Computed values

Crystal & Space group & Method & Remark & Formation enthalpy [eV atom⁻¹] & lab value \\
\hline
HfWVC3 & P3m1 & PET-OMat-S (machine-learned potential) & - & -0.44 & - \\
PbHfNAs & P3m1 & rev-vdW-DF2 & - & -0.55 & - \\
Pb2HfSnO6 & P4/mmm & revPBE & - & -1.81 & - \\
WSiC2 & P3m1 & DFT (PBEsol) & - & 0.20 & - \\
Pb2SnTiS6 & Pmm2 & DFT (PBE) & - & -0.60 & - \\
TaNb3C4 & R-3m & DFT (PBEsol) & - & -0.65 & - \\
HfZr2GeO8 & Amm2 & DFT (PBE) & - & -2.83 & - \\
Cs3NbAl2B3 & P-62m & PET-OMat-S (machine-learned potential) & - & 0.73 & - \\
magnesium peroxide & Pa-3 & DFT (PBE) & - & -1.68 & formation enthalpy -148.9 kcal/mol (298 K) \\
rutile TiO2 & P42/mnm & DFT-LDA & - & -3.45 & formation enthalpy -944 kJ/mol (rutile, 298.15 K) \\
Lu4In4AlGaN10 & Pm & DFT (PBEsol) & doubtful & -0.77 & - \\
NaBSe2 & P3m1 & DFT-LDA & - & -0.13 & - \\
MnCoNiAl & P4mm & DFT (PBEsol) & - & -0.32 & - \\
SnSi4C5 & P3m1 & DFT (PBEsol) & - & 0.05 & - \\
AlBN2 & P-62m & r2SCAN meta-GGA & doubtful: it includes the strain energy of another functional's geometry & -1.08 & - \\
ordered CsCl0.5Br0.5 & P4/mmm & WC & - & -2.19 & - \\
Ge3C & P-6m2 & DFT (PBEsol) & - & 0.58 & - \\
LuAl2BO6 & R32 & MACE-MPA-0 (machine-learned potential) & - & -2.81 & - \\
HfSi2C3 & P3m1 & rev-vdW-DF2 & - & 0.49 & - \\
ordered Ta0.5Nb0.5P & C2 & PET-OMat-S (machine-learned potential) & - & -0.95 & - \\
Hf2Ta & P-3m1 & DFT (PBEsol) & - & 0.17 & - \\
CuAl2-type Ta2Ni & I4/mcm & DFT-LDA & doubtful: it includes the strain energy of another functional's geometry & -0.21 & - \\
Hg3SeTe2 & P3m1 & DFT (PBEsol) & - & -0.14 & - \\
HfZn2Al & P4/mmm & DFT (PBEsol) & - & -0.34 & - \\
Na3PAs2I2 & Fmm2 & PET-OMAD-S (machine-learned potential) & - & -0.47 & - \\
ordered RuSn0.25Si0.75 & R3 & DFT (PBEsol) & - & -0.47 & - \\
stannic oxide & I4/m & DFT (PBE) & doubtful: it includes the strain energy of another functional's geometry & -1.34 & SnO2 (tetragonal, P42/mnm): formation enthalpy -577.6 kJ/mol (298.15 K) \\
RuCu4Al7 & Pmmm & DFT (PBE) & - & -0.13 & - \\
Ca6PBiCl6 & P4/mmm & DFT-LDA & doubtful: it includes the strain energy of another functional's geometry & -2.05 & - \\
2H-silicon carbide & P63mc & DFT-LDA & - & -0.25 & SiC (phase not stated): formation enthalpy -65.3 kJ/mol (298 K) \\
Ga5Al3Te8 & P3m1 & r2SCAN meta-GGA & doubtful: it includes the strain energy of another functional's geometry & -0.45 & - \\
InLiO & P4/mmm & DFT (PBEsol) & - & -1.18 & - \\